Simulation summary

r2SCAN meta-GGA predicts that AlN in No. 160 has a highest LO frequency of the IR-active modes of 915 cm-1. Experiment gives AlN (wurtzite, P63mc) a zone-centre LO phonon of 888 cm⁻¹ (298 K, A1, Raman scattering).